Computed values

* FeGaGe (space group F-43m): SevenNet-l3i5 (machine-learned potential) heat of formation -0.04 eV atom⁻¹
* antiperovskite Ni₃ZnC: r2SCAN lattice constant a 3.732 Å, theoretical density 8.098 g/cm^3, average distance from each atom to its closest neighbor 2.021 Å, d_min(Zn–first shell) 2.639 Å, maximum first-shell bond length around zinc 2.639 Å
* WMoSiN (space group Pmm2): r²SCAN+D3(BJ)-ATM V/N 12.7 Å^3/atom
* LaYPt₂ (space group Amm2), +0.8% biaxial strain in the (001) plane: r2SCAN (remark: without LO-TO splitting) highest-frequency Γ mode without LO–TO splitting 151 cm^-1
* Ga₂Al₃P₃As₂ (space group Imm2): DD-RSH-CAM calculated band gap 2.29 eV
* BaNiSi2 (space group R3m): HSE06 V/N 20.6 Å^3/atom
* Na₂Li₂CaP₂ (space group R3̄m): PET-OMAD-S (machine-learned potential) lowest zone-center optical phonon frequency (negative if imaginary) 134.9 cm^-1
* ScPtPdIn (space group F4̄3m): LDA heat of formation -0.94 eV atom⁻¹